DD-r²SCAN predicts that F on O's site next to a vacancy of O in monoclinic HfO2 (space group P21/c) (on the O site with 3 Hf neighbours at a mean 2.08 Å and the O site with 3 Hf neighbours at a mean 2.08 Å, net spin 1 μB at charge +2 and 0 μB at charge +1, in a metastable form at charge +1) (remark: the pair isn't bound at some charges; the host also self-traps holes; such values missed their lab check) has a FWHM at 0 K of the luminescence from hole capture by a centre of charge +1 of 0.49 eV.